{"compound": "HfZrTiN3", "space_group": "Imm2, orthorhombic", "method": "GGA-PBE", "cell volume per atom [Å³ per atom]": 11.3}
{"compound": "Ru3Sb", "space_group": "Pm-3m", "system": "(111) surface, 9.0 Å film", "method": "RPBE", "work function φ [eV]": 4.11}
{"compound": "NbSiAs", "space_group": "P4/nmm, tetragonal", "system": "Ta_Nb defect, on 1 of 8 sublattice sites", "method": "GGA-PBEsol", "density of states N(E) averaged over approximately E_F ± 0.4 eV [states/eV per atom]": 0.237}
{"compound": "Si5GeN8", "space_group": "Cc", "system": "Ga substituting for Si (site 2 of 5), 1 in 10", "method": "mBJ", "calculated widest DOS gap near the Fermi level E_F [eV]": 4.508, "calculated HOMO-LUMO gap [eV]": 0.293}
{"compound": "In2AlN2As", "space_group": "Pm, monoclinic", "system": "Cd_Al defect (site 1 of 2), on 1 of 4 sublattice sites", "method": "r²SCAN", "density of states N(E) averaged over approximately E_F ± 0.4 eV [states/eV per atom]": 0.077}
{"compound": "MoReS4", "space_group": "C2/m, monoclinic", "system": "atomically thin sheet, 1L", "method": "optB88-vdW", "density of states N(E) averaged over approximately E_F ± 0.2 eV [states/eV per atom]": 0.569}
{"compound": "Ga6Te3Se2S", "system": "atomically thin sheet", "method": "GGA-PBE", "largest normal-mode wavenumber at the simulation cell's Brillouin-zone center [cm-1]": 291.6}
{"compound": "3R-TaS2", "space_group": "R3m, rhombohedral", "system": "atomically thin sheet, layer count 2", "method": "PBE+D3(BJ)", "mean NN distance [Å]": 2.470, "thickness t measured between outermost atomic centres [Å]": 9.121, "mean interlayer distance [Å]": 5.979}
{"compound": "(100) ordered Sn0.5Ge0.5O2 surface", "space_group": "Pmn21, orthorhombic", "system": "t_film = 9.3 Å", "method": "r²SCAN", "remark": "doubtful: it includes the strain energy of another functional's geometry", "surface energy σ [J/m^2]": 1.96}
{"compound": "ScTeCl", "system": "Si substituting for Sc in a sheet, under +1% of biaxial strain in its plane, 14.3% Si", "method": "GGA-PBEsol", "remark": "doubtful", "VBM depth below vacuum [eV]": 4.84}
{"compound": "Ge2CO2", "space_group": "I-4m2", "system": "neutral Ge vacancy, 25-atom cell, from the pure elements", "method": "r2SCAN+D3(BJ)", "remark": "doubtful: it includes the strain energy of another functional's geometry", "E_form [eV]": 8.33}
{"compound": "TiSi", "space_group": "Cmmm", "system": "(010) surface, 8.4 Å film", "method": "DFT-LDA", "work function φ [eV]": 3.89}
{"compound": "ordered Hf0.5Ti0.5Te0.5Se1.5", "system": "atomically thin sheet", "method": "SevenNet-0 (machine-learned potential)", "mixing enthalpy ΔH_mix with respect to HfTiSe4 and HfTiTe4 in the same 2D structure [meV/atom]": -9.202}
{"compound": "ordered Sn0.25Ge0.25Si0.5O2", "space_group": "P1, triclinic", "method": "r²SCAN", "mean nearest-neighbour (NN) distance of tin for a coordination number of 4 [Å]": 1.944}
{"compound": "HfTiO4", "space_group": "P2/c", "system": "(001) surface, 5.1 Å film", "method": "WC", "remark": "doubtful: it includes the strain energy of another functional's geometry", "surface energy σ [J/m^2]": 1.24}
{"compound": "HfGeSi4N8", "space_group": "I-4, tetragonal", "method": "GGA-PBEsol", "a [Å]": 6.748, "c lattice constant [Å]": 6.594}
{"compound": "(110) AgCdIn surface", "space_group": "Fmmm, orthorhombic", "system": "t_film = 9.3 Å", "method": "DFT-LDA", "work function φ [eV]": 4.51}
{"compound": "HfCo2", "space_group": "Fd-3m, cubic", "system": "Fe_Co defect, on 1 of 16 sublattice sites", "method": "RPBE", "remark": "doubtful: it includes the strain energy of another functional's geometry", "ΔE_sub [eV]": -0.07}
{"compound": "(110) TiAuAg2 surface", "space_group": "P4/mmm, tetragonal", "system": "t_film = 4.8 Å", "method": "GGA-PBEsol", "density of states N(E) averaged over approximately E_F ± 0.2 eV [states/eV per atom]": 0.753, "electron spin polarization in an energy window around E_F [%]": 20.23, "largest local spin magnetic moment μ_spin [μ_B]": 1.005}
{"compound": "ScBiO2Se", "space_group": "Cmcm, orthorhombic", "method": "GGA-PBE", "cell volume per atom [Å³ per atom]": 17.4}
{"compound": "ordered Hf0.25Zr0.75O2", "space_group": "Pmm2, orthorhombic", "system": "neutral V_O defect (site 2 of 6), 24-atom host supercell, chemical potentials taken from the elemental phases", "method": "SevenNet-0 (machine-learned potential)", "E_form [eV]": 6.05}
{"compound": "Co2P", "space_group": "Pnma", "system": "(001) surface, 13.1 Å film", "method": "GGA-PBEsol", "surface energy σ [J/m^2]": 2.34}
{"compound": "WMoAl10", "space_group": "P312", "system": "neutral W-on-Al antisite (site 5 of 5), 36-atom cell, from the pure elements", "method": "PET-OMat-S (machine-learned potential)", "E_form [eV]": 1.33}
{"compound": "CdZnSSe", "space_group": "P3m1", "system": "Br substituting for S (next to 4 Zn), 25% Br", "method": "GGA-PBE", "calculated HOMO-LUMO gap [eV]": 0.000}
{"compound": "SnO", "space_group": "Pmn21, orthorhombic", "system": "atomically thin sheet, layer count 4", "method": "DFT-LDA", "electron affinity (EA) [eV]": 3.58, "experiment": "SnO (P4/nmm): electron affinity 3.8 eV (printed film about 4 nm thick, UPS)"}
{"compound": "ordered Na0.5Li0.5Ta0.5Nb0.5O3", "space_group": "R3, rhombohedral", "method": "GGA-PBEsol", "remark": "doubtful: it includes the strain energy of another functional's geometry", "enthalpy of formation [eV per atom]": -2.64}
{"compound": "InCu2Sb", "space_group": "P-6m2, hexagonal", "method": "AM05", "enthalpy of formation [eV per atom]": 0.07}
{"compound": "ordered Hf0.5Zr0.25Ti0.25O2", "space_group": "Pmm2, orthorhombic", "system": "neutral Zr_Hf defect (site 1 of 2), 24-atom host supercell, chemical potentials taken from the elemental phases", "method": "PET-OMAD-S+D3(BJ) (machine-learned potential)", "E_form [eV]": 0.30}
{"compound": "NbWCN", "space_group": "Pmm2, orthorhombic", "method": "GGA-PBE", "density of states N(E) averaged over approximately E_F ± 0.4 eV [states/eV per atom]": 0.127}
{"compound": "4H-SiC", "space_group": "P63mc", "system": "(10-10) surface, 8.0 Å film, hydrogen-capped", "method": "HSE", "calculated energy gap [eV]": 3.77, "experiment": "bulk SiC (4H, P63mc): band gap 3.26 eV (indirect)"}
{"compound": "ordered Cd0.5Hg0.5Te", "space_group": "P1, triclinic", "system": "neutral V_Hg defect (2-fold site), 24-atom host supercell, chemical potentials taken from the elemental phases", "method": "GGA-PBE", "E_form [eV]": 0.84}
{"compound": "VNiSi", "space_group": "F-43m", "system": "(110) surface, 9.6 Å film", "method": "AM05", "calculated energy gap [eV]": 0.00}